Computed values

r2SCAN meta-GGA gives Al diffusion along the [1-100] symmetric tilt boundary with a (11-22) boundary plane in hcp Ru (remark: this method missed its lab check) a segregation energy relative to the most stable site in bulk Ru (negative = favourable) of -0.31 eV. DFT (PBEsol) gives S diffusion along the coincidence interface of Ru(0001) with Si-terminated 3C-SiC(111) (matched at 4:3 surface cells, rotated by 30°, SiC strained by 1.4% and 1.4%) (remark: the same calculation in r2SCAN missed its lab check; an idealized interface) a segregation energy relative to the most stable site in bulk Ru (negative = favourable) of -1.16 eV. DFT (PBEsol) gives aluminum interfacial diffusion at the coincidence-lattice interface of Ru(0001) against N-terminated TiN(111) (16:13 supercell match, relative rotation 13.9°, with the strain (0.3% and 0.3%) applied to TiN) (remark: the same calculation in r2SCAN missed its lab check; an idealized interface) a segregation energy relative to the most stable site in bulk Ru (negative = favourable) of -1.00 eV.